Calculated properties

reaction CNH* → NH* + C* on Al/Cu-terminated η2-CuAl(001) (axes b < c < a) by harmonic transition-state theory on rev-vdW-DF2 (remark: this method missed its lab check on barriers; the surface itself rearranges) => log10 of the forward rate constant in s⁻¹ at 200 °C 1.0, log10 of the forward rate constant in s⁻¹ at 300 °C 3.1, log10 of the forward rate constant in s⁻¹ at 400 °C 4.6, base-10 logarithm of the per-site reverse rate constant in s⁻¹ at 300 °C and unit coverages 0.5
HfAl2O5 glass, one triplet O2 molecule, at one cell's bottleneck, in a ring of 3 Al, 1 Hf and 4 O atoms, centred 1.84 Å from the nearest atom of the undisturbed glass, closest contact O to O 2.11 Å by transition-state theory on r2SCAN+rVV10 (remark: not checked against measurements; a learned potential made the glass; bonds of the glass change; the search can miss sites where the gas takes an electron or reacts; for the intact gas, which may also react with the glass; the gas is partly an ion, which semilocal DFT favours; some of the gas's spin passes to the glass; another electronic state may be lower; a lower path may be missing; uncertain by an order of magnitude or more; a real film may be far more permeable) => log₁₀[P/(mol m⁻¹ s⁻¹ Pa⁻¹)] (that cell, dilute gas, 25 °C) -72.1, log₁₀[P/(mol m⁻¹ s⁻¹ Pa⁻¹)] (that cell, dilute gas, 200 °C) -51.4, log₁₀[P/(mol m⁻¹ s⁻¹ Pa⁻¹)] (that cell, dilute gas, 400 °C) -40.8
MgO (space group Fm-3m), Al on Mg's site next to a vacancy of Mg, charge +1, spin 1, about C2v symmetry, nucleus: Mg with 6 O at 2.01 to 2.23 Å, 2.23 Å from the atom with the most spin, mean of 2 alike by PBEsol on HSE06 geometries (remark: the isotropic part lacks core polarization) => isotropic hyperfine constant a(²⁵Mg) 1.40 MHz, b(²⁵Mg) = (A∥ − a)/2 -0.26 MHz
gallium dangling bond back-bonded to three N atoms with an S atom added, near the interface of SiO2 on the polar faces of GaN, SiO2/GaN interface 1, gallium-polar (0001) orientation of the GaN, 0.7 Å into the GaN by HSE06 hybrid DFT (remark: one site in one model; shallow levels aren't counted; a lower structure may be missing; the passivant also bonds to other atoms) => q(E_F = E_VBM), GaN 1 e, q(E_F = E_CBM), GaN -1 e
the reactant complex of the gas-phase abstraction Ru(C6H6)(chd) + F → Ru(cyclo[CH2CHCHCHCHCH])(C6H6) + HF, doublet; chd: 1,3-cyclohexadiene by ωB97X-D3(BJ) => C-H bond length (bond that breaks during the reaction) 1.10 Å, Mayer bond order of the C–H bond broken in the reaction 0.94, r(F–H) for the bond made in the reaction 3.57 Å, Mayer bond order of the new F–H bond made by the reaction 0.00
slab model of the tetragonal ZrO2 (112) surface (P42/nmc, free-standing, 8 cation layers), Miller indices referred to a 3.6 × 3.6 × 5.2 Å cell, 5 H2O adsorbed per 37 Å² surface cell on each side by r2SCAN on r2SCAN+rVV10 geometries (remark: the same calculation in r2SCAN+rVV10 missed its lab check; the bare film is only metastable; it may have no barrier to the lower form; only metastable) => reaction energy per H2O taken up by the bare film (negative if exothermic) -1.125 eV
reaction Si2H6* + Cl* → SiH3SiH2* + HCl* on Si-terminated IrSi(011) (axes b < a < c) precovered with 8.9 Cl per nm², simulation cell of 1.57 nm² in the surface plane by optB88-vdW//rev-vdW-DF2 (remark: the same calculation in rev-vdW-DF2 missed its lab check on clean surfaces' barriers) => activation energy relative to the separately adsorbed reactants 1.50 eV, E_TS − E(separately adsorbed products) 2.00 eV
reaction MoH(Cp)* → MoH* + (Cp)* on Si-terminated Mo5Si3(110) by RPBE//rev-vdW-DF2 (remark: this method puts whole depositions too far uphill) => energy change of the surface reaction, each species adsorbed on its own 2.55 eV
ferroelectric o-phase (Pca21) HfO2 (001) layer between two grounded Mo (110) contacts, 8 cation planes (abrupt, single domain), bcc molybdenum strained to the film, P with respect to cubic fluorite, 1/2 O vacancy and 1/2 N addition per outermost cation at the top interface, P pointing toward the top interface by LDA on r2SCAN+rVV10 geometries (remark: not checked against measurements) => E_⊥ in the film (normal to the film plane, negative if opposing P) -1.3 MV/cm
amorphous Al2O3 on amorphous InGaZnO4, O atom (bonded to 2 Ga at 1.83 to 1.87 Å and 1 Zn at 2.04 Å; 2.1 Å from the defect's centre; 2.2 Å into the amorphous InGaZnO4 from the interface) at an O vacancy (charge +2; 3.9 Å into the amorphous InGaZnO4 from the interface) in a stack by PBEsol ΔSCF on HSE06 geometries (remark: atoms' shifts narrowly missed their lab check; one small model of the interface; includes a wider rearrangement of the stack; an unsure alignment) => O 1s XPS peak shift toward higher binding energy from the average position inside the amorphous InGaZnO4 before the defect is introduced 0.88 eV, initial-state contribution to the O 1s core-level shift relative to the mean line position inside defect-free amorphous InGaZnO4 0.62 eV, ΔBE(O 1s), final-state component, w.r.t. avg. BE inside defect-free a-InGaZnO4 0.26 eV
rearranged form of amorphous HfO2 with F, recoil ejection of HfF from the surface, kick along the outward normal to the group HfF as a whole, which has 2 Hf-O and 3 Hf-F bonds to the surface and whose Hf lies 1.90 Å below the highest atom, 1.19 nm² cell at 0 K by PBEsol on r2SCAN geometries (remark: not checked against measurements; a learned potential made the glass) => ΔE for removal of neutral HfF to infinity (all atoms frozen) 19.75 eV
NH2/NH-terminated β-Si3N4(0001) (6.0 and 6.0 nm⁻², respectively), reaction N-SiBr3* + NH3 → N-SiBr2(NH2)* + HBr (co-reactant's ligand exchange; following N-H* + SiBr4 → N-SiBr3* + HBr; the grafted Si is bonded to one NH of the surface), periodic cell with a 1.50 nm² cross section by HSE06-D3(BJ)//r2SCAN+rVV10 with a CCSD(T) cluster correction (remark: r2SCAN+rVV10 missed its lab check on barriers) => activation energy E_a measured from the adsorbed state 0.54 eV, E_TS relative to the separated reactants 0.21 eV, reverse barrier from an intermediate 0.38 eV, overall energy barrier including desorption (largest rise from any state to a subsequent one) 0.60 eV
cubic Ta (tantalum) (space group Im-3m, cubic), 1/2⟨111⟩ edge dislocation with an N interstitial, dislocation with b = 1/2⟨111⟩ lying along ⟨112⟩ in the (110) slip plane, defect–image distance 8.0 Å along the line by DFT (PBEsol) => d_NN(N) in the bulk 2.01 Å, Löwdin partial charge of N in bulk material -0.58 e
β-gallium(III) oxide, complex of a Ga vacancy and S substituting for O, CN(Ga site) = 4 O at 1.84 Å on average, CN(O site) = 3 Ga at 1.87 Å on average, total moment 1 μ_B in the 0 charge state and 0 μ_B in the -1 charge state by HSE06 hybrid DFT (remark: the same atoms are lower as another defect; such values missed their lab check) => structural relaxation energy of the q = 0 state from the atomic positions of the q = -1 state 1.19 eV, Huang–Rhys factor in charge state 0, starting from the geometry of charge state -1 37, effective phonon energy ħΩ in charge state 0, along the 0/-1 configuration coordinate 26 meV, structural relaxation energy of the q = -1 state from the atomic positions of the q = 0 state 1.33 eV, Huang–Rhys factor in charge state -1, starting from the geometry of charge state 0 39, effective phonon energy ħΩ in charge state -1, along the 0/-1 configuration coordinate 29 meV
gaseous MoO2(NEt2), name: (diethylamido)dioxomolybdenum by G0W0@ωB97X-D3(BJ)//ωB97X-D3(BJ) (remark: not checked against measurements) => binding energy of occupied level 19 counted down from the HOMO, degenerate levels counted once 21.3 eV, binding energy of occupied level 20 counted down from the HOMO, degenerate levels counted once 23.5 eV, binding energy of occupied level 21 counted down from the HOMO, degenerate levels counted once 25.1 eV, binding energy of occupied level 22 counted down from the HOMO, degenerate levels counted once 26.9 eV, binding energy of occupied level 23 counted down from the HOMO, degenerate levels counted once 27.5 eV, binding energy of occupied level 24 counted down from the HOMO, degenerate levels counted once 28.3 eV
α-quartz silica, interstitial B atom, net magnetization 1 μB (q = 0), 0 μB (q = -1), metastable geometry for q = 0 by r2SCAN + one-dimensional multiphonon theory with HSE06 coupling (remark: one charge is never the lowest (negative U); one vibration describes it poorly; other routes probably dominate; such values missed their lab check badly, and real capture can be far faster) => direct multiphonon-emission cross section for valence-band hole capture at room temperature, q = -1 1.1e-20 cm²
tetragonal CuAl2 (copper dialuminide) (space group I4/mcm, tetragonal), complex of a Cu vacancy and an interstitial F atom by r2SCAN + defect scattering theory (remark: not checked against measurements; only metastable, as the same atoms are lower as a pair) => direction-averaged residual resistivity per atomic percent in the dilute limit 8.01 μΩ cm per at.%, specific residual resistivity along the a axis (dilute limit) 8.32 μΩ cm per at.%, specific residual resistivity along the c axis (dilute limit) 7.40 μΩ cm per at.%
Al(N(CH3)2)3 adsorbed on Al/Sc-terminated Al3Sc(111) precovered with 10.3 Sc per nm², 2.03 nm² cell by r2SCAN+rVV10//rev-vdW-DF2 (remark: the same calculation in rev-vdW-DF2 missed its lab check on clean surfaces; the surface itself rearranges; may include the slab's own magnetism) => E_ads (negative if bound) -4.16 eV, adsorption energy penalty vs. the clean surface (positive = weaker binding) -2.03 eV
4H-SiC (space group P63mc), Ag on Si's site, 4H polytype, charge -1, spin 1, on the hexagonal site of Si, about C3v symmetry, nucleus: Ag with 4 C at 2.13 to 2.15 Å, part of the defect, 2.14 Å from the atom with the most spin by HSE06 hybrid DFT (remark: transition-metal guests' couplings missed their lab check; the orbital term is left out, and may be large) => b(¹⁰⁷Ag) (A∥ = a + 2b) 11.1 MHz
heavily doped InSb (F-43m) with 3.12% substitution of In by Si ([Si] = 4.5×10²⁰ cm⁻³), non-SOC calculation, ordered array of charge-neutral dopants, undoped r2SCAN+rVV10 cell parameters by LAK on r2SCAN geometries (remark: not checked against measurements) => conduction band edge shift ΔE_c on doping (lowest split level) -0.170 eV, spectral weight of the lowest level formed by splitting of the conduction band edge E_c 86 %, ΔE of the second-lowest split CBM level (doped minus undoped) 0.416 eV, unfolded spectral weight of the second-lowest component of the split conduction band minimum 11 %
the aqueous reaction HF + SiF3(Si(GeH3)2(SiH3)) → SiF4 + SiH(GeH3)2(SiH3), undissociated molecules at 1 mol/L in pure water, no explicit solvent by ωB97M-V/C-PCM//B3LYP-D4 (remark: checked against only a few measurements) => free-energy change ΔG from reactants to products at 25 °C -121.8 kJ/mol
Ir(C2H5)Cl2···Al(C2H5)2Cl product complex formed by gas-phase ligand exchange between IrCl3 and Al(C2H5)3, spin multiplicity 3 by ωB97X-D3(BJ) => ΔS with respect to the free reactants at 298 K and 1 bar -188.5 J/(mol K), d(Cl–Al) of the additional bond between the reactants 2.33 Å, Mayer bond order of the extra chlorine–aluminum bond connecting the two reactant fragments 0.58, Hirshfeld charge of the first reactant fragment -0.03 e, net spin population (α − β) on the first reactant moiety 1.90
In-Ga-Zn oxide (amorphous, 2:3:1 metal atomic ratio), Zn atom (bonded to 5 O; 3.76 Å from the defect) at an O vacancy (charge +2; the missing O was bonded to 2 In, 1 Ga and 1 Zn; nearest metals In at 2.3 Å, In at 2.6 Å, Zn at 2.7 Å, Ga at 2.7 Å and In at 3.4 Å) by HSE06 on r2SCAN geometries (remark: such values missed their lab check; a learned potential made the glass) => ⁶⁷Zn NQCC (C_Q) 27.2 MHz
amorphous In-Ga-Zn oxide (In:Ga:Zn = 4:1:1), In atom (bonded to 5 O at 2.06 to 2.47 Å), defect-free, quenched sample 5 by r2SCAN with semicore states (remark: such values missed their lab check, which had only other elements; a learned potential made the glass) => QCC C_Q for In-115 314 MHz
h-boron nitride (space group P63/mmc, hexagonal), complex of Be substituting for B and Al substituting for B, at the measured lattice, charge 0, spin 1/2, about C1 symmetry, nucleus: N with 2 B at 1.41 Å and 1 Be at 1.55 Å, 2.55 Å from the atom with the most spin by HSE06 hybrid DFT => ¹⁴N A-tensor eigenvalue of smallest magnitude 4.15 MHz, ¹⁴N A-tensor eigenvalue of intermediate magnitude 4.34 MHz, largest-magnitude principal value of the ¹⁴N hyperfine tensor 14.6 MHz, core spin-polarisation contribution to the ¹⁴N Fermi contact term -3.19 MHz
HfHCp(NH)Cl adsorbed on Hf/N-terminated HfN(100) by RPBE//rev-vdW-DF2 (remark: the same calculation in rev-vdW-DF2 missed its lab check) => formation energy referenced to solid Hf and gas-phase CH4, HCl, NH3 and H2 1.64 eV
rhombohedral perovskite LAO, complex of Si substituting for Al and N substituting for O, charge +4, C1 symmetry, atom: the defect's N, with 2 O, 1 Si and 3 La as neighbours by r2SCAN meta-GGA => single-atom spring constant k_max along the stiffest direction with all other atoms clamped 37.2 eV/Å², self-force constant along the middle principal axis with the rest of the lattice frozen 22.8 eV/Å², on-site force constant along the softest direction (all other atoms fixed) 15.5 eV/Å²
N on O's site near the interface of amorphous SiO2 on β-Ga2O3(-201), depth 3.1 Å in β-Ga2O3 (from interface 1) by HISS (remark: one site in one model; shallow levels aren't counted) => stable charge state at E_F = VBM of β-Ga2O3 1 e, favored defect charge state with the Fermi level at E_C of β-Ga2O3 -1 e
gaseous TaF2Cl3, name: trichlorodifluorotantalum by binary-encounter-Bethe (BEB) theory on G0W0 levels//ωB97X-D3(BJ) (remark: not checked against measurements) => σ_max (total electron-impact ionization) 15.6 Å², electron energy at the peak of the ionisation cross section 82 eV
Si0.5Ge0.5(100)-(2×1), with one H on each dimer atom, etch step (*Ge)(*Si)(*SiH)GeH + H(g) → (*Si)(*SiH)GeH2 + *Ge• (H• breaking the Ge-Ge back bond), at a site with one Ge that starts bonded to H at 1.54, Si at 2.40, Si at 2.46 and Ge at 2.44 Å, whose 2.44 Å bond breaks, 1.22 nm² cell by HSE06-D3(BJ)//r2SCAN+rVV10 with a ωB97M-V cluster correction (remark: not checked against measurements; one random arrangement of the alloy) => product energy relative to the separated reactants -0.97 eV
Al vacancy near the pseudomorphic Al0.25Ga0.75N/GaN(0001) interface, 6.1 Å into Al0.25Ga0.75N from interface 2, the N-polarity (000-1) surface of GaN adjoining Al0.25Ga0.75N, 4 N first neighbours by HSE06 hybrid DFT (remark: one site in one model; the defect moves or rebonds away from this site; this method missed its lab check) => isotropic part of the 14N hyperfine tensor at the atom with the largest spin, charge state +2 66.8 MHz
isolated Ti adatom on strained Au(111) (in-plane ε_xx = ε_yy = −3%) by r2SCAN+rVV10 (remark: not checked against measurements; the adatom is metastable, as it's lower once it enters or rearranges the surface) => minimum activation energy for surface diffusion by hopping 0.064 eV